A neutral vacancy on the Bi sublattice (V(Bi)) (site 1 of 2) in trigonal GeBi2Sb2Te7 (space group P3m1, #156) (48-atom supercell, referenced to the pure elements) was studied in LDA (remark: doubtful: it includes the strain energy of another functional's geometry), where its formation energy equals 2.91 eV.
Within RPBE, a neutral vacancy on the Mo sublattice (V(Mo)) (next to 3 S and 3 Te) in trigonal ordered MoS1.5Te0.5 (space group P3m1, #156) (24-atom supercell, referenced to the pure elements) (remark: doubtful: it includes the strain energy of another functional's geometry) is found to have a formation energy of 3.36 eV.
Within PBEsol, the (010) surface plane of monoclinic TaWC2 (space group C2/m, #12) (d_slab = 4.7 Å) is found to have a work function of 4.65 eV.
tetragonal ordered Na0.5Li0.5ScTe2 (space group P4/mmm, #123) was studied in PBE (remark: doubtful: the average over energy may be far from the value at the Fermi level itself, and can even change the other way), where its density of states within about 0.4 eV of the Fermi level equals 0.224 states/eV per atom.
Within rev-vdW-DF2, a 2D sheet of monoclinic Hf3S2Se2Te2 (space group C2/m, #12) (2-layer stack) is found to have a work function of 5.12 eV.
The (11-20) surface of AlBN2 (space group P3m1) (5.7 Å film) was studied in HSE06@PBE, where its calculated band gap equals 3.55 eV.
A substitutional P impurity at the Si site (P(Si)) (site 1 of 7) in monoclinic ordered Ge0.125Si0.875 (space group Pm, #6) (site fraction 1/28) was studied in PET-MAD-S 1.6 (machine-learned potential), where its substitution energy equals -0.04 eV.
Within PBEsol, a substitutional P impurity at the C site (P(C)) in rhombohedral TiTaC2 (space group R-3m, #166) (site fraction 1/14) is found to have a density of states within about 0.4 eV of the Fermi level of 0.309 states/eV per atom.
Within PBEsol, a neutral vacancy on the Si sublattice (V(Si)) (site 2 of 3) in trigonal ordered Sn0.25Si0.75C (space group P3m1, #156) (-1.5% biaxial epitaxial strain on (0001) (ordered-phase indexing), 32-atom simulation cell) is found to have a mean outward shift of the defect site's first shell of neighbours of 0.186 Å and a largest shift of a host atom of 0.318 Å.
The (11-20) surface plane of hexagonal NiCu (space group P-6m2, #187) (d_slab = 4.9 Å) was studied in PBEsol, where its surface energy equals 2.39 J/m2.
Within PBE, monoclinic ordered Al0.625In0.125Ga0.25P0.25As0.75 (space group Pm, #6) is found to have an electron effective mass of 0.09 m_e.
A (110) film of CoNiAl2 (about 10 Å thick, with Cu for the outermost Al) was studied in r²SCAN, where its density of states within about 0.2 eV of the Fermi level equals 0.524 states/eV per atom, its spin polarisation near the Fermi level equals -18.54 % and its largest spin moment on one atom equals 1.758 μB.
trigonal SrCd2PSb (space group P3m1, #156) was studied in PBEsol, where its lattice constant a equals 4.510 Å and its lattice constant c equals 7.483 Å.
A 2D sheet of monoclinic ordered InSe0.5S0.5 (space group Cm, #8) (2-layer stack) was studied in HSE06@PBE (remark: doubtful), where its ionization potential equals 6.19 eV.
A neutral vacancy on the Sn sublattice (V(Sn)) in orthorhombic AuSn (space group Cmcm, #63) (biaxial ε∥ = -1.5% on (11-20), 32 atoms/cell) was studied in PBEsol, where its density of states within about 0.4 eV of the Fermi level equals 0.371 states/eV per atom.
Within PBE, the (110) surface of Au (space group Im-3m) (6.9 Å film) is found to have a density of states within about 0.2 eV of the Fermi level of 0.295 states/eV per atom.
Neutral antisite Ga on the In sublattice (Ga(In)) in rhombohedral InGaS3 (space group R32, #155) (periodic cell with 30 atoms) was studied in PBEsol, where its mean outward shift of the defect site's first shell of neighbours equals -0.098 Å and its largest shift of a host atom equals 0.119 Å.
monoclinic ordered Hf0.5Ti0.5Nb2MnP2 (space group Pm, #6) was studied in RPBE, where its magnetic moment equals 0.31 μB/atom.
The (100) surface plane of tetragonal MgPbO2 (space group P4/nmm, #129) (d_slab = 9.6 Å) was studied in PBE, where its surface energy equals 0.50 J/m2.
LiNbO3-type MnSnO3 was studied in rigid-ion Morse (force field) (remark: not the ground state), where its shear modulus (Hill average) equals 90.33 GPa, its Young's modulus (Hill average) equals 229.5 GPa, its elastic constant C11 equals 285.7 GPa, its elastic constant C12 equals 104.6 GPa, its elastic constant C13 equals 114.8 GPa and its elastic constant C33 equals 258.6 GPa.
Within LDA, the (100) surface plane of monoclinic Pd5Cu2 (space group C2/m, #12) (d_slab = 10.9 Å) is found to have a density of states within about 0.2 eV of the Fermi level of 1.224 states/eV per atom.
A substitutional Cu impurity at the Zn site (Cu(Zn)) in MoSi2-type Ti2Zn (site fraction 1/9) was studied in PBEsol, where its substitution energy equals 0.17 eV.
trigonal Cd2HgSeTe2 (space group P3m1, #156) was studied in PBEsol, where its volume equals 32.4 Å³/atom.
Within PBEsol, orthorhombic Li2VAlO4 (space group Pmmn, #59) is found to have a largest spin moment on one atom of 1.384 μB.